Simulation summary

r²SCAN run on Cd2Zn4SeS5 [P1], uniaxially strained by +1% along [001] finished: cell volume per atom = 21.9 Å³ per atom